Relaxed structures from a DFT study of a Ge dangling bond (backed by two Ge and one O) near the interface of SiO2 on Ge(001)

They can include metastable forms and reference structures, such as a clean host or a free molecule. Learned potentials proposed many of the starting structures, and made any amorphous part.

A reaction's end (Ge96H4O71Si30, charge +1, net moment 1 μB), relaxed in r2SCAN:
201
Lattice="11.3532 0 0 0 11.3532 0 -0.0758 -0.4005 28.642" pbc="T T T"
O 11.325 5.69 0.36
O 5.626 11.218 0.373
Ge 9.822 10.121 0.605
Ge 6.922 6.857 0.783
Ge 10.26 4.372 0.87
Ge 6.683 1.114 1.047
Ge 3.647 3.698 1.032
Ge 4.5 10.041 1.047
Ge 2 1.852 1.082
Ge 1.123 6.792 1.132
Ge 11.154 8.583 2.14
Ge 8.419 5.464 2.156
Ge 0.048 2.737 2.288
Ge 5.647 8.328 2.314
Ge 8.436 11.267 2.261
Ge 5.45 2.733 2.365
Ge 2.702 5.468 2.419
Ge 2.841 11.296 2.366
Ge 9.883 1.333 3.642
Ge 9.803 7.03 3.567
Ge 1.313 9.842 3.63
Ge 7.013 4.117 3.654
Ge 4.176 6.944 3.701
Ge 7.085 9.779 3.702
Ge 4.207 1.276 3.871
Ge 1.309 4.122 3.865
Ge 8.447 2.723 5.09
Ge 5.623 5.547 5.115
Ge 11.208 5.628 5.107
Ge 2.733 8.404 5.073
Ge 8.466 8.371 5.134
Ge 11.285 11.259 5.093
Ge 2.76 2.705 5.241
Ge 5.66 11.186 5.175
Ge 7.059 1.298 6.548
Ge 9.825 4.179 6.519
Ge 1.323 7.002 6.527
Ge 7.023 6.972 6.534
Ge 4.164 9.79 6.525
Ge 9.878 9.827 6.517
Ge 1.319 1.287 6.577
Ge 4.209 4.151 6.567
Ge 11.259 2.755 7.942
Ge 5.591 8.382 7.944
Ge 5.621 2.716 7.977
Ge 2.761 5.576 7.955
Ge 8.427 5.569 7.979
Ge 11.282 8.428 7.969
Ge 2.758 11.219 7.966
Ge 8.464 11.233 7.968
Ge 4.181 1.287 9.374
Ge 9.865 1.334 9.358
Ge 1.348 4.141 9.369
Ge 7.027 4.144 9.395
Ge 4.187 6.983 9.375
Ge 9.852 7.006 9.377
Ge 1.337 9.835 9.398
Ge 7.004 9.809 9.352
Ge 5.601 -0.131 10.798
Ge 11.273 -0.061 10.797
Ge 2.76 2.7 10.809
Ge 8.452 2.72 10.801
Ge 5.597 5.559 10.806
Ge 11.294 5.586 10.774
Ge 2.779 8.418 10.784
Ge 8.412 8.42 10.809
Ge 7.045 1.267 12.197
Ge 4.209 4.1 12.204
Ge 9.871 4.175 12.173
Ge 1.386 6.993 12.175
Ge 6.984 7.004 12.235
Ge 4.15 9.839 12.235
Ge 9.815 9.907 12.184
Ge 1.312 1.325 12.271
Ge 11.273 8.475 13.486
Ge 5.676 2.688 13.622
Ge 2.803 5.535 13.589
Ge 8.403 5.527 13.595
Ge 2.74 -0.103 13.706
Ge 8.422 -0.093 13.732
Ge 11.23 2.768 13.666
Ge 5.53 8.405 13.674
Ge 9.925 6.995 14.829
Ge 1.334 4.208 15.046
Ge 4.221 1.301 15.06
Ge 9.557 1.652 15.123
Ge 7.225 3.945 15.069
Ge 4.196 6.907 15.092
Ge 1.418 9.643 15.061
Ge 6.934 9.8 15.097
H 10.826 0.786 15.97
Ge 0.374 6.15 16.217
Ge 8.654 8.502 16.233
Ge 3.068 3.037 16.314
Ge 5.584 5.25 16.303
Ge 2.295 7.765 16.368
Ge 5.573 -0.093 16.553
O 9.659 9.897 16.658
Ge 11.208 10.68 16.652
Ge 9.11 3.513 16.832
O 4.213 4.271 16.889
O 6.695 1.006 17.358
O 6.585 5.707 17.718
O 2.455 2.348 17.837
O 10.841 6.06 17.767
O 8.289 7.778 17.79
H 2.544 8.199 17.81
O 4.649 10.443 17.85
O 5.69 8.054 18.155
O 0.075 -0.233 18.336
O 8.393 2.733 18.275
Si 6.98 7.103 18.451
Si 7.036 1.947 18.636
O 1.279 4.528 18.697
O 5.837 2.98 18.93
Si 5.194 9.372 18.95
Si 2.21 3.286 19.131
Si 0.143 5.57 19.167
O 8.973 10.697 19.368
O 3.554 3.927 19.72
O 6.466 9.935 19.749
Si 10.562 10.682 19.651
O 0.81 6.853 19.889
O 7.172 1.089 19.994
O 7.339 6.993 20.044
O 4.049 8.921 19.978
O 10.916 9.158 20.031
Si 5.088 3.748 20.12
O 10.404 4.845 20.093
Si 7.629 10.919 20.237
O 1.539 2.448 20.337
O 5.629 5.228 20.389
Si 0.478 8.126 20.83
O 10.927 0.329 20.858
Si 6.913 5.849 21.122
O 9.58 2.574 21.234
Si 9.584 4.192 21.32
O 8.075 4.738 21.256
O 1.837 8.876 21.296
Si 3.384 8.406 21.352
O 3.365 6.779 21.464
O 5.204 3 21.553
O 7.893 10.652 21.801
Si 1.626 2.919 21.894
O 1.678 4.566 21.867
Si 10.484 1.428 21.956
O 11.101 7.561 22.16
Si 2.701 5.695 22.482
O 0.401 2.174 22.619
O 6.501 6.346 22.619
O 4.165 9.078 22.599
O 2.938 2.428 22.677
O 10.312 4.586 22.717
Si 4.302 3.273 22.872
O 9.693 0.665 23.143
O 3.919 4.833 23.122
Si 8.199 0.063 23.195
O 7.189 1.304 23.412
O 4.868 0.137 23.546
O 1.846 6.575 23.541
Si 0.415 7.348 23.624
Si 4.338 10.011 23.911
O 5.106 2.719 24.136
O 8.355 5.363 24.141
Si 7.066 6.306 24.147
Si 5.798 1.268 24.227
Si 9.933 5.115 24.191
O 0.622 8.815 24.258
O 7.959 10.364 24.395
O 10.751 6.47 24.51
O 7.512 7.803 24.52
O 2.893 10.203 24.596
O 5.468 9.384 24.902
Si 7.067 9.229 25.118
Si 1.629 9.504 25.301
O 10.215 4.074 25.399
O 6.134 5.707 25.356
O 6.066 0.998 25.81
O 8.277 2.419 26.065
O 2.221 8.331 26.25
O 0.79 10.575 26.192
Si 9.19 3.658 26.58
H 9.623 7.884 26.622
O 7.467 9.241 26.701
Si 6.853 2.047 26.759
O 5.997 3.44 26.849
Si 6.534 4.973 26.765
O 8.165 4.898 26.926
Si 8.635 8.486 27.542
Si 2.441 8.357 27.839
Si 0.81 10.863 27.788
O 9.931 3.214 27.942
O 1.678 0.849 28.058
O 5.936 5.775 28.054
O 7.195 1.468 28.215
H 3.931 3.654 28.242
O 3.947 8.795 28.209
O 2.059 6.915 28.424
O 1.463 9.516 28.474
O 10.748 -0.307 28.55
O 8.07 7.425 28.609

A reaction's end (Ge96H4O71Si30, charge +1, net moment 1 μB), relaxed in r2SCAN:
201
Lattice="11.3532 0 0 0 11.3532 0 -0.0758 -0.4005 28.642" pbc="T T T"
O 11.344 5.68 0.364
O 5.638 11.204 0.361
Ge 9.836 10.11 0.615
Ge 6.927 6.86 0.802
Ge 10.274 4.366 0.876
Ge 6.703 1.102 1.021
Ge 3.657 3.687 1.031
Ge 4.507 10.029 1.03
Ge 2.009 1.843 1.088
Ge 1.143 6.786 1.126
Ge 11.171 8.57 2.143
Ge 8.437 5.463 2.157
Ge 0.056 2.724 2.293
Ge 5.471 2.719 2.349
Ge 5.647 8.323 2.322
Ge 8.444 11.256 2.262
Ge 2.716 5.458 2.417
Ge 2.855 11.282 2.361
Ge 9.895 1.315 3.647
Ge 7.031 4.102 3.646
Ge 9.821 7.016 3.572
Ge 1.33 9.828 3.632
Ge 4.185 6.93 3.709
Ge 7.095 9.767 3.705
Ge 4.229 1.26 3.86
Ge 1.323 4.109 3.865
Ge 8.458 2.706 5.092
Ge 5.64 5.526 5.112
Ge 11.221 5.61 5.112
Ge 2.741 8.387 5.081
Ge 8.479 8.353 5.134
Ge 11.298 11.237 5.098
Ge 2.779 2.684 5.234
Ge 5.671 11.171 5.178
Ge 9.837 4.158 6.522
Ge 1.337 6.979 6.534
Ge 7.035 6.951 6.535
Ge 4.174 9.774 6.528
Ge 9.899 9.793 6.524
Ge 1.335 1.268 6.575
Ge 7.077 1.273 6.552
Ge 4.234 4.121 6.563
Ge 11.273 2.732 7.942
Ge 2.784 5.546 7.943
Ge 5.6 8.36 7.944
Ge 5.641 2.687 7.985
Ge 8.435 5.543 7.982
Ge 11.296 8.392 7.991
Ge 2.768 11.201 7.973
Ge 8.48 11.197 7.966
Ge 4.195 1.263 9.384
Ge 9.881 1.296 9.35
Ge 1.377 4.116 9.358
Ge 7.045 4.117 9.406
Ge 4.198 6.951 9.37
Ge 9.859 6.96 9.398
Ge 1.356 9.811 9.41
Ge 7.017 9.779 9.355
Ge 11.285 -0.086 10.805
Ge 2.774 2.682 10.815
Ge 8.472 2.673 10.799
Ge 5.603 5.532 10.81
Ge 11.323 5.534 10.779
Ge 2.799 8.378 10.789
Ge 8.414 8.385 10.82
Ge 5.614 11.188 10.803
Ge 7.04 1.25 12.202
Ge 9.967 4.047 12.17
Ge 4.214 4.094 12.223
Ge 1.372 6.985 12.18
Ge 4.205 9.763 12.243
Ge 9.808 9.881 12.179
Ge 1.361 1.278 12.273
Ge 7.014 6.93 12.254
Ge 8.501 5.431 13.518
Ge 11.273 8.485 13.5
Ge 5.652 2.658 13.637
Ge 2.767 5.518 13.594
Ge 8.436 -0.084 13.723
Ge 11.275 2.644 13.747
Ge 5.601 8.37 13.734
Ge 2.754 11.154 13.67
Ge 9.892 6.966 14.785
Ge 4.18 1.238 15.025
Ge 7.358 3.828 15.01
Ge 1.31 4.222 15.08
Ge 3.978 7.063 15.089
Ge 1.252 9.823 15.094
Ge 6.984 9.827 15.147
Ge 9.689 1.437 15.252
H 6.358 5.147 15.309
Ge 0.321 6.185 16.226
Ge 3.028 2.967 16.274
Ge 8.68 8.458 16.255
Ge 2.1 7.94 16.384
Ge 5.242 5.504 16.507
Ge 10.902 10.993 16.476
Ge 5.559 -0.074 16.561
O 4.446 3.974 16.724
Ge 9.144 3.451 16.84
O 9.966 9.522 16.797
O 6.647 1.03 17.399
O 2.451 2.351 17.834
O 6.438 5.676 17.795
O 10.82 6.056 17.783
O 8.252 7.641 17.756
H 2.485 8.236 17.83
O 4.618 10.44 17.832
O 5.673 8.062 18.143
O 11.272 0 18.181
O 8.409 2.707 18.29
Si 6.934 7.086 18.48
Si 7.04 1.953 18.676
O 1.177 4.456 18.766
Si 5.166 9.382 18.937
O 5.883 3.01 19.022
Si 2.235 3.298 19.127
Si 0.107 5.584 19.193
O 8.94 10.625 19.317
O 3.581 4.086 19.513
Si 10.547 10.753 19.506
O 6.434 9.94 19.737
O 0.805 6.868 19.893
O 11.052 9.259 19.865
O 7.203 1.071 20.017
O 4.032 8.916 19.966
Si 5.034 3.793 20.123
O 10.331 4.93 20.126
O 7.287 7.003 20.07
Si 7.63 10.887 20.22
O 1.779 2.402 20.391
O 5.588 5.242 20.496
O 10.866 0.396 20.739
Si 0.482 8.199 20.765
O 9.53 2.627 21.223
Si 6.876 5.885 21.187
O 8.035 4.778 21.327
O 1.841 8.899 21.304
Si 9.547 4.238 21.351
Si 3.384 8.43 21.358
O 4.953 2.992 21.523
O 3.372 6.806 21.481
O 1.708 4.565 21.821
O 7.898 10.597 21.78
Si 10.446 1.453 21.878
Si 1.651 2.918 21.928
O 11.038 7.701 22.093
O 0.362 2.193 22.538
Si 2.673 5.725 22.476
O 4.173 9.123 22.59
O 10.3 4.616 22.74
O 6.475 6.412 22.673
O 2.847 2.484 22.912
Si 4.232 3.316 22.94
O 9.695 0.657 23.071
Si 8.208 0.045 23.152
O 3.877 4.886 23.18
O 7.196 1.289 23.349
O 4.846 0.191 23.539
O 1.748 6.601 23.474
Si 0.348 7.431 23.554
Si 4.341 10.054 23.905
O 5.178 2.777 24.109
Si 5.823 1.3 24.19
Si 9.908 5.176 24.199
O 8.32 5.368 24.164
Si 7.046 6.333 24.198
O 0.617 8.871 24.226
O 10.67 6.577 24.449
O 7.986 10.373 24.378
O 7.514 7.818 24.589
O 2.9 10.221 24.602
O 5.484 9.436 24.887
Si 7.079 9.27 25.13
Si 1.626 9.523 25.289
O 10.229 4.169 25.429
O 6.115 5.726 25.402
O 6.106 1.02 25.768
O 8.3 2.462 26.047
O 2.206 8.336 26.231
O 0.789 10.585 26.193
Si 9.2 3.701 26.589
H 9.596 7.897 26.618
Si 6.884 2.056 26.74
O 7.478 9.315 26.713
Si 6.527 4.976 26.799
O 6.01 3.435 26.862
O 8.159 4.92 26.958
Si 8.624 8.512 27.545
Si 2.441 8.353 27.821
Si 0.815 10.862 27.79
O 9.936 3.224 27.942
O 1.685 0.846 28.063
O 5.923 5.75 28.101
O 7.224 1.44 28.182
H 3.927 3.639 28.237
O 3.951 8.788 28.189
O 2.063 6.91 28.406
O 1.469 9.511 28.466
O 10.757 -0.314 28.561
O 8.028 7.454 28.596

A reaction's end (Ge96H4O71Si30, charge +1, net moment 1 μB), relaxed in r2SCAN:
201
Lattice="11.3532 0 0 0 11.3532 0 -0.0758 -0.4005 28.642" pbc="T T T"
O 11.342 5.689 0.366
O 5.641 11.213 0.367
Ge 9.833 10.114 0.609
Ge 6.932 6.859 0.795
Ge 10.271 4.371 0.866
Ge 6.699 1.11 1.039
Ge 3.655 3.692 1.034
Ge 4.509 10.038 1.034
Ge 2.009 1.846 1.086
Ge 1.139 6.789 1.139
Ge 11.166 8.577 2.143
Ge 8.431 5.461 2.155
Ge 0.054 2.73 2.285
Ge 5.651 8.327 2.314
Ge 8.444 11.26 2.262
Ge 5.462 2.725 2.361
Ge 2.713 5.46 2.424
Ge 2.854 11.289 2.363
Ge 9.894 1.322 3.644
Ge 9.816 7.022 3.57
Ge 1.327 9.836 3.632
Ge 7.024 4.111 3.65
Ge 4.186 6.938 3.705
Ge 7.093 9.772 3.704
Ge 4.22 1.268 3.869
Ge 1.317 4.112 3.867
Ge 8.456 2.717 5.085
Ge 5.634 5.537 5.114
Ge 11.219 5.619 5.108
Ge 2.742 8.395 5.075
Ge 8.476 8.361 5.133
Ge 11.297 11.247 5.098
Ge 2.769 2.692 5.239
Ge 5.669 11.178 5.175
Ge 7.072 1.291 6.542
Ge 9.835 4.167 6.519
Ge 1.336 6.99 6.529
Ge 7.032 6.961 6.535
Ge 4.172 9.781 6.527
Ge 9.895 9.805 6.523
Ge 1.329 1.276 6.583
Ge 4.22 4.136 6.567
Ge 11.266 2.746 7.944
Ge 5.599 8.37 7.942
Ge 5.63 2.698 7.978
Ge 2.773 5.564 7.954
Ge 8.437 5.556 7.977
Ge 11.3 8.404 7.984
Ge 2.767 11.207 7.971
Ge 8.479 11.225 7.954
Ge 7.015 9.811 9.333
Ge 4.194 1.269 9.382
Ge 9.877 1.313 9.357
Ge 1.363 4.127 9.37
Ge 7.037 4.132 9.392
Ge 4.194 6.97 9.376
Ge 9.867 6.971 9.391
Ge 1.355 9.819 9.411
Ge 11.288 -0.072 10.804
Ge 2.77 2.685 10.809
Ge 8.439 2.681 10.793
Ge 5.603 5.54 10.803
Ge 11.311 5.549 10.805
Ge 2.797 8.399 10.801
Ge 8.444 8.442 10.777
Ge 5.611 11.196 10.804
Ge 7.048 1.237 12.208
Ge 9.934 4.025 12.186
Ge 4.2 4.102 12.209
Ge 1.387 6.992 12.197
Ge 6.98 7.049 12.178
Ge 9.826 9.902 12.195
Ge 1.351 1.293 12.28
Ge 4.19 9.801 12.259
Ge 8.643 5.712 13.373
Ge -0.022 8.535 13.514
Ge 5.62 2.633 13.605
Ge 2.795 5.529 13.604
Ge 2.746 -0.163 13.707
Ge 8.449 -0.079 13.75
Ge 5.577 8.392 13.73
Ge 11.255 2.641 13.759
H 7.564 4.977 14.39
Ge 9.974 7.054 14.851
Ge 1.308 4.203 15.046
Ge 4.174 1.277 15.071
Ge 4.167 6.916 15.108
Ge 6.982 9.828 15.147
Ge 1.349 9.775 15.158
Ge 9.751 1.373 15.295
Ge 7.02 3.665 15.327
Ge 0.398 6.165 16.229
Ge 2.989 3.007 16.328
Ge 8.682 8.491 16.293
Ge 5.451 5.215 16.381
Ge 2.264 7.842 16.371
Ge 10.98 10.954 16.536
Ge 5.565 -0.07 16.57
Ge 9.149 3.412 16.779
O 9.973 9.535 16.854
O 4.062 4.276 16.964
O 6.678 1.058 17.359
O 2.377 2.309 17.842
O 6.445 5.682 17.786
O 10.853 6.046 17.763
O 8.257 7.64 17.764
H 2.558 8.162 17.834
O 4.634 10.481 17.868
O 5.687 8.103 18.109
O 11.296 -0.002 18.242
O 8.447 2.71 18.277
Si 6.912 7.085 18.454
Si 7.074 1.958 18.658
O 1.282 4.529 18.734
Si 5.178 9.389 18.948
O 5.896 3.009 18.973
Si 2.186 3.257 19.14
Si 0.144 5.582 19.177
O 8.945 10.634 19.348
Si 10.55 10.751 19.559
O 3.556 3.852 19.715
O 6.435 9.948 19.766
O 0.801 6.874 19.893
O 11.041 9.25 19.901
O 7.205 1.081 20
O 4.045 8.895 19.969
O 10.384 4.87 20.088
O 7.244 7.018 20.054
Si 5.082 3.728 20.152
Si 7.629 10.9 20.241
O 1.519 2.421 20.348
O 5.575 5.219 20.448
O 10.856 0.363 20.817
Si 0.486 8.19 20.783
Si 6.863 5.869 21.145
O 9.537 2.611 21.24
Si 9.558 4.227 21.316
O 8.052 4.786 21.254
O 1.851 8.887 21.309
Si 3.39 8.401 21.357
O 3.362 6.775 21.471
O 5.178 2.979 21.586
O 1.663 4.558 21.843
O 7.884 10.638 21.806
Si 10.443 1.449 21.934
Si 1.599 2.911 21.896
O 11.053 7.674 22.109
Si 2.667 5.694 22.472
O 0.36 2.184 22.612
O 6.466 6.369 22.643
O 4.182 9.077 22.596
O 2.901 2.425 22.702
O 10.296 4.623 22.707
Si 4.265 3.27 22.897
O 9.67 0.679 23.131
O 3.872 4.831 23.141
Si 8.183 0.066 23.191
O 7.168 1.304 23.405
O 1.77 6.584 23.489
O 4.857 0.138 23.562
Si 0.361 7.4 23.569
Si 4.341 10.004 23.914
O 8.318 5.346 24.14
Si 5.787 1.272 24.235
O 5.077 2.717 24.16
Si 9.906 5.151 24.177
Si 7.046 6.313 24.165
O 0.608 8.841 24.246
O 7.955 10.37 24.398
O 10.68 6.54 24.456
O 7.52 7.802 24.541
O 2.895 10.183 24.6
O 5.472 9.38 24.906
Si 7.072 9.232 25.126
Si 1.622 9.499 25.299
O 10.218 4.129 25.398
O 6.118 5.719 25.38
O 6.08 1.005 25.814
O 8.288 2.444 26.058
O 2.199 8.318 26.249
O 0.794 10.575 26.198
Si 9.197 3.687 26.574
H 9.62 7.877 26.622
O 7.475 9.25 26.709
Si 6.872 2.055 26.758
Si 6.532 4.98 26.781
O 6.007 3.442 26.863
O 8.164 4.916 26.935
Si 8.64 8.485 27.544
Si 2.444 8.353 27.835
Si 0.817 10.86 27.792
O 9.944 3.231 27.929
O 1.687 0.843 28.063
O 5.936 5.772 28.077
O 7.221 1.466 28.21
H 3.935 3.649 28.243
O 3.952 8.803 28.19
O 2.082 6.912 28.436
O 1.467 9.51 28.477
O 10.758 -0.31 28.56
O 8.073 7.434 28.618

A reaction's end (Ge96H4O71Si30, charge +1, net moment 1 μB), relaxed in r2SCAN:
201
Lattice="11.3532 0 0 0 11.3532 0 -0.0758 -0.4005 28.642" pbc="T T T"
O 11.343 5.69 0.37
O 5.641 11.213 0.368
Ge 9.833 10.114 0.613
Ge 6.93 6.86 0.797
Ge 10.273 4.372 0.873
Ge 6.701 1.11 1.037
Ge 3.656 3.693 1.036
Ge 4.508 10.038 1.033
Ge 2.009 1.846 1.088
Ge 1.141 6.79 1.141
Ge 11.168 8.578 2.148
Ge 8.433 5.465 2.16
Ge 0.056 2.73 2.291
Ge 5.649 8.327 2.317
Ge 8.445 11.261 2.266
Ge 5.466 2.726 2.361
Ge 2.715 5.46 2.427
Ge 2.855 11.289 2.365
Ge 9.896 1.322 3.649
Ge 9.818 7.023 3.574
Ge 1.329 9.835 3.637
Ge 7.027 4.11 3.655
Ge 4.187 6.937 3.71
Ge 7.093 9.772 3.707
Ge 4.224 1.267 3.869
Ge 1.32 4.112 3.87
Ge 8.459 2.714 5.095
Ge 5.637 5.537 5.12
Ge 11.22 5.619 5.113
Ge 2.744 8.394 5.083
Ge 8.477 8.361 5.138
Ge 11.299 11.247 5.103
Ge 2.775 2.692 5.242
Ge 5.67 11.178 5.179
Ge 9.838 4.168 6.526
Ge 1.336 6.989 6.536
Ge 7.035 6.961 6.541
Ge 4.176 9.781 6.532
Ge 9.896 9.805 6.529
Ge 1.334 1.277 6.584
Ge 7.075 1.285 6.552
Ge 4.223 4.136 6.573
Ge 11.273 2.745 7.948
Ge 5.638 2.701 7.984
Ge 2.773 5.561 7.96
Ge 8.439 5.555 7.987
Ge 5.602 8.37 7.951
Ge 11.296 8.403 7.991
Ge 2.769 11.207 7.976
Ge 8.478 11.215 7.969
Ge 4.197 1.274 9.381
Ge 9.881 1.313 9.356
Ge 1.361 4.13 9.379
Ge 7.042 4.13 9.404
Ge 4.197 6.967 9.379
Ge 9.865 6.973 9.402
Ge 1.354 9.82 9.413
Ge 7.02 9.795 9.356
Ge 11.283 -0.074 10.805
Ge 2.776 2.691 10.81
Ge 8.469 2.694 10.801
Ge 5.608 5.545 10.812
Ge 11.304 5.548 10.815
Ge 2.798 8.397 10.798
Ge 8.425 8.403 10.814
Ge 5.612 11.2 10.806
Ge 7.051 1.259 12.194
Ge 4.212 4.098 12.213
Ge 9.901 4.086 12.215
Ge 1.386 6.993 12.193
Ge 7.002 6.982 12.239
Ge 4.192 9.8 12.25
Ge 9.822 9.888 12.188
Ge 1.354 1.296 12.267
Ge 11.299 8.5 13.514
Ge 5.652 2.651 13.619
Ge 2.805 5.54 13.601
Ge 8.451 5.511 13.57
Ge 2.751 -0.158 13.688
Ge 8.411 -0.109 13.719
Ge 11.294 2.696 13.727
Ge 5.576 8.384 13.714
Ge 9.923 6.993 14.812
Ge 4.187 1.276 15.048
Ge 7.087 4.066 15.006
Ge 1.341 4.227 15.07
Ge 4.138 6.959 15.118
Ge 1.346 9.764 15.122
Ge 9.847 1.284 15.176
Ge 6.977 9.799 15.151
Ge 0.374 6.19 16.219
Ge 3.048 3.016 16.314
Ge 5.498 5.311 16.345
Ge 8.7 8.466 16.28
Ge 2.236 7.861 16.375
Ge 5.535 -0.105 16.548
Ge 8.795 3.075 16.457
Ge 11.02 10.925 16.525
H 9.874 4.145 16.613
O 9.969 9.545 16.829
O 4.228 4.206 16.897
O 6.635 1.007 17.369
O 2.436 2.336 17.837
O 6.491 5.687 17.775
O 10.842 6.056 17.76
O 8.275 7.674 17.785
H 2.53 8.195 17.834
O 4.593 10.434 17.831
O 8.368 2.723 18.145
O 5.697 8.086 18.124
O 11.296 0.003 18.225
Si 6.94 7.089 18.465
Si 7.032 1.949 18.631
O 1.248 4.506 18.722
Si 5.169 9.382 18.934
O 5.862 2.989 18.984
Si 2.202 3.276 19.132
Si 0.133 5.583 19.17
O 8.95 10.615 19.331
Si 10.553 10.744 19.54
O 3.553 3.941 19.68
O 6.418 9.995 19.727
O 0.811 6.868 19.883
O 11.058 9.248 19.878
O 7.258 1.106 19.982
O 4.053 8.891 19.973
Si 5.066 3.751 20.144
O 10.375 4.896 20.1
O 7.27 7.021 20.066
Si 7.634 10.91 20.215
O 1.582 2.413 20.347
O 5.596 5.228 20.442
O 10.857 0.365 20.791
Si 0.493 8.187 20.77
O 9.547 2.618 21.215
Si 6.875 5.873 21.154
Si 9.562 4.232 21.321
O 8.054 4.782 21.274
O 1.855 8.886 21.304
Si 3.394 8.401 21.358
O 3.366 6.776 21.476
O 5.131 2.991 21.573
O 1.669 4.555 21.837
O 7.873 10.638 21.782
Si 10.443 1.449 21.909
Si 1.611 2.908 21.897
O 11.053 7.681 22.096
Si 2.664 5.697 22.472
O 0.361 2.178 22.587
O 6.467 6.373 22.65
O 4.181 9.082 22.598
O 2.89 2.432 22.744
O 10.298 4.612 22.718
Si 4.256 3.28 22.908
O 9.667 0.676 23.101
Si 8.18 0.063 23.168
O 3.866 4.84 23.155
O 7.169 1.303 23.387
O 1.76 6.586 23.483
O 4.853 0.146 23.561
Si 0.355 7.408 23.56
Si 4.34 10.011 23.915
O 8.316 5.345 24.146
Si 5.793 1.277 24.226
O 5.096 2.728 24.152
Si 9.905 5.155 24.182
Si 7.045 6.313 24.173
O 0.609 8.847 24.239
O 10.671 6.551 24.447
O 7.958 10.366 24.374
O 7.519 7.801 24.552
O 2.896 10.186 24.604
O 5.476 9.389 24.904
Si 7.075 9.239 25.121
Si 1.62 9.501 25.297
O 10.222 4.143 25.41
O 6.116 5.718 25.386
O 6.091 1.007 25.804
O 8.294 2.449 26.058
O 2.194 8.319 26.247
O 0.791 10.575 26.197
Si 9.199 3.693 26.581
H 9.622 7.883 26.626
O 7.485 9.273 26.701
Si 6.878 2.054 26.755
Si 6.53 4.978 26.787
O 6.009 3.439 26.865
O 8.162 4.918 26.942
Si 8.638 8.495 27.543
Si 2.442 8.354 27.834
Si 0.815 10.86 27.793
O 9.942 3.233 27.936
O 1.685 0.844 28.064
O 5.931 5.765 28.085
O 7.225 1.459 28.205
H 3.934 3.65 28.245
O 3.95 8.805 28.188
O 2.081 6.913 28.435
O 1.466 9.511 28.476
O 10.756 -0.311 28.56
O 8.054 7.442 28.607
